First-principles data

## P segregated at the Σ5 (310)[001] symmetric tilt grain boundary in fcc Rh, most stable solute configuration, Γ = 1/0.91 atoms/nm²
r²SCAN results
nearest Rh neighbour distance from the P solute: 2.24 Å
atoms-in-molecules (AIM) charge of the P solute atom: 0.15 e
V_Voronoi of the P solute: 11.4 Å^3